| Crystal | Space group | Case | Functional | Work function φ [eV] |
|---|---|---|---|---|
| CrAs | P63/mmc | (10-11) surface | DFT (r2SCAN) | 4.32 |
| Zr<sub>3</sub>AlO(110) surface | Pm-3m | - | DFT-PBEsol | 3.19 |
| La3Pd4Ge4 | Immm | (103) surface | DFT (r2SCAN) | 3.11 |
| hexagonal SmAg2Zn3 | #191 | (11-21) face | DFT (r2SCAN) | 3.85 |
| In<sub>5</sub>Te<sub>6</sub>(131) surface | C2/m | - | r2SCAN+rVV10 | 4.69 |
| ZrNbGa | I4/mmm | (001) surface | DFT (r2SCAN) | 3.25 |
| Pd<sub>4</sub>Au<sub>3</sub>(31-1) surface | C2/m | - | DFT (r2SCAN) | 5.30 |
| Sc3Ni3Zn | Cmcm | (112) surface, no spin | DFT (r2SCAN) | 3.56 |